Simulation summary

Formula, Symmetry, Functional, Result
CsNO₂, P3₁21, DFT (r2SCAN), absolute value of the nuclear quadrupole coupling constant of nitrogen 5.83 MHz; highest N NQR frequency 4.85 MHz; oxygen electric field gradient (Vzz) -19.8 ×10²¹ V/m²; quadrupole asymmetry parameter for oxygen 0.52; absolute value of the nuclear quadrupole coupling constant of oxygen 12.2 MHz; highest O NQR frequency 3.50 MHz
ZnPd₂Ca₂, C2/c, DFT (r2SCAN), absolute value of the nuclear quadrupole coupling constant of palladium 202 MHz; highest Pd NQR frequency 56.3 MHz; zinc electric field gradient (Vzz) -5.83 ×10²¹ V/m²; quadrupole asymmetry parameter for zinc 0.29; absolute value of the nuclear quadrupole coupling constant of zinc 17.2 MHz; highest Zn NQR frequency 5.07 MHz
CuGeO3, C2/m, r2SCAN+U+rVV10, absolute value of the nuclear quadrupole coupling constant of germanium 15.6 MHz; highest Ge NQR frequency 2.54 MHz
BiMgSc2O6, R3, DFT (r2SCAN), absolute value of the nuclear quadrupole coupling constant of magnesium 2.25 MHz; highest Mg NQR frequency 0.674 MHz
ordered Sr₀.₅Ca₀.₅Zn, R3m, DFT (r2SCAN), absolute value of the nuclear quadrupole coupling constant of calcium 0.892 MHz; highest Ca NQR frequency 0.191 MHz
C₇H₅MgNO₅, P2₁/c, r2SCAN+rVV10, absolute value of the nuclear quadrupole coupling constant of magnesium 2.05 MHz; highest Mg NQR frequency 0.575 MHz
NiZrP₂, P4/nmm, DFT (r2SCAN), absolute value of the nuclear quadrupole coupling constant of nickel 10.9 MHz; highest Ni NQR frequency 5.45 MHz
AlIn₂Mg₆, P6̄2m, DFT (r2SCAN), absolute value of the nuclear quadrupole coupling constant of aluminum 6.92 MHz; highest Al NQR frequency 2.08 MHz
MgEuNa₂Sb₂, Pmc2₁, r2SCAN+rVV10, absolute value of the nuclear quadrupole coupling constant of magnesium 4.30 MHz; highest Mg NQR frequency 1.16 MHz
Pd₂ZrLa, P4/mmm, DFT (r2SCAN), absolute value of the nuclear quadrupole coupling constant of zirconium 24.8 MHz; highest Zr NQR frequency 7.43 MHz; palladium electric field gradient (Vzz) -7.68 ×10²¹ V/m²; quadrupole asymmetry parameter for palladium 0.00; absolute value of the nuclear quadrupole coupling constant of palladium 122 MHz; highest Pd NQR frequency 36.7 MHz
MgNiFeO₉P₂, Pnma, r2SCAN+U, absolute value of the nuclear quadrupole coupling constant of nickel 17.2 MHz; highest Ni NQR frequency 8.99 MHz; iron electric field gradient (Vzz) -1.71 ×10²¹ V/m²; quadrupole asymmetry parameter for iron 0.83
Ir₂CsAs₂, I4/mmm, DFT (r2SCAN), absolute value of the nuclear quadrupole coupling constant of arsenic 54.9 MHz; highest As NQR frequency 27.4 MHz
Ag₃ScCa₂, P4/mmm, DFT (r2SCAN), absolute value of the nuclear quadrupole coupling constant of scandium 8.08 MHz; highest Sc NQR frequency 1.73 MHz
MgLaGe, Pnma, DFT (r2SCAN), absolute value of the nuclear quadrupole coupling constant of magnesium 3.22 MHz; highest Mg NQR frequency 0.914 MHz; germanium electric field gradient (Vzz) 8.26 ×10²¹ V/m²; quadrupole asymmetry parameter for germanium 0.04; absolute value of the nuclear quadrupole coupling constant of germanium 39.2 MHz; highest Ge NQR frequency 6.53 MHz
ScZr6Zn, Amm2, DFT (r2SCAN), absolute value of the nuclear quadrupole coupling constant of zinc 7.21 MHz; highest Zn NQR frequency 2.11 MHz
Zn₂MgK₂Se₄, C2/m, r2SCAN+rVV10, absolute value of the nuclear quadrupole coupling constant of magnesium 11.3 MHz; highest Mg NQR frequency 3.37 MHz; zinc electric field gradient (Vzz) -3.47 ×10²¹ V/m²; quadrupole asymmetry parameter for zinc 0.49; absolute value of the nuclear quadrupole coupling constant of zinc 10.2 MHz; highest Zn NQR frequency 2.94 MHz
Al₂MgCa₂, Immm, DFT (r2SCAN), absolute value of the nuclear quadrupole coupling constant of magnesium 8.89 MHz; highest Mg NQR frequency 2.66 MHz; aluminum electric field gradient (Vzz) -1.15 ×10²¹ V/m²; quadrupole asymmetry parameter for aluminum 0.84; absolute value of the nuclear quadrupole coupling constant of aluminum 4.09 MHz; highest Al NQR frequency 1.11 MHz
ZrCrGe, Pnma, DFT (r2SCAN), absolute value of the nuclear quadrupole coupling constant of chromium 1.54 MHz; highest Cr NQR frequency 0.845 MHz; germanium electric field gradient (Vzz) 2.16 ×10²¹ V/m²; quadrupole asymmetry parameter for germanium 0.58; absolute value of the nuclear quadrupole coupling constant of germanium 10.2 MHz; highest Ge NQR frequency 1.66 MHz
Li3Zn2SbO6, C2/m, DFT (r2SCAN), absolute value of the nuclear quadrupole coupling constant of antimony 22.5 MHz; highest Sb NQR frequency 6.16 MHz
CdRbCsGe, Amm2, DFT (r2SCAN), absolute value of the nuclear quadrupole coupling constant of rubidium 7.99 MHz; highest Rb NQR frequency 4.00 MHz; cadmium electric field gradient (Vzz) -26.2 ×10²¹ V/m²; quadrupole asymmetry parameter for cadmium 0.27
BaRu2Sn2B, P4/mmm, DFT (r2SCAN), absolute value of the nuclear quadrupole coupling constant of ruthenium 44.1 MHz; highest Ru NQR frequency 11.9 MHz; tin electric field gradient (Vzz) 3.78 ×10²¹ V/m²; quadrupole asymmetry parameter for tin 0.00; boron electric field gradient (Vzz) 2.02 ×10²¹ V/m²; quadrupole asymmetry parameter for boron 0.00
Cs₂Sb₂OF₁₀, P2/c, DFT (r2SCAN), absolute value of the nuclear quadrupole coupling constant of antimony 81.8 MHz; highest Sb NQR frequency 23.6 MHz; oxygen electric field gradient (Vzz) 13.1 ×10²¹ V/m²; quadrupole asymmetry parameter for oxygen 0.52; absolute value of the nuclear quadrupole coupling constant of oxygen 8.12 MHz; highest O NQR frequency 2.32 MHz
NiZrGe₂, P4/nmm, DFT (r2SCAN), absolute value of the nuclear quadrupole coupling constant of nickel 4.84 MHz; highest Ni NQR frequency 2.42 MHz
MnCsI₂Cl, P4/mmm, r2SCAN+U+rVV10, absolute value of the nuclear quadrupole coupling constant of manganese 23.2 MHz; highest Mn NQR frequency 6.96 MHz; iodine electric field gradient (Vzz) 31.9 ×10²¹ V/m²; quadrupole asymmetry parameter for iodine 0.18; absolute value of the nuclear quadrupole coupling constant of iodine 531 MHz; highest I NQR frequency 158 MHz